Computed values

r2SCAN gives Ag2MgF8 (space group C2/m) a magnetic moment per atom of 0.00 Bohr magnetons per atom.

r2SCAN+D4 predicts that Ag2S (space group I4_1/amd) has a magnetic moment per atom of 0.00 Bohr magnetons per atom.

r2SCAN predicts that HfTiIr2Sn2 (space group P-6) has a magnetic moment per atom of 0.00 Bohr magnetons per atom.

r2SCAN+U predicts that NiCoAc2O6 (space group R-3) has a magnetic moment per atom of 0.30 Bohr magnetons per atom.

r2SCAN+rVV10 gives CoFe(OH)4 (space group C2/m) a magnetic moment per atom of 0.00 Bohr magnetons per atom.

r2SCAN+D4 gives SeI3Cl (space group I-43m) a magnetic moment per atom of 0.00 Bohr magnetons per atom.

r2SCANh predicts that Cs2TeO3 (space group P-3) has a magnetic moment per atom of 0.00 Bohr magnetons per atom.

r2SCAN+U predicts that Ba3CoFeO7 (space group Cm) has a magnetic moment per atom of 0.00 Bohr magnetons per atom.

r2SCAN+rVV10 gives Ba2EuBiO6 (space group Fm-3m) a magnetic moment per atom of 0.60 Bohr magnetons per atom.

HSE06 gives KPt2S3 (space group R-3m) a magnetic moment per atom of 0.00 Bohr magnetons per atom.

HSEsol predicts that K2Li2TiS4 (space group Ibam) has a magnetic moment per atom of 0.00 Bohr magnetons per atom.

r2SCAN+rVV10 predicts that Mn2BeAs2 (space group P42/nmc) has a magnetic moment per atom of 0.00 Bohr magnetons per atom.